DFT results

With r2SCAN, we obtain for Cl at the Σ = 19 (331)[1-10] symmetric tilt boundary in face-centered cubic Cu (substituting for Cu, 0.9 solute atoms per nm²) a d_min(Cl-Cu) of 2.27 Å, a Bader-analysis charge state of the chlorine solute (negative = electrons gained) of -0.59 e and a normal expansion relative to the clean grain boundary of 0.09 Å.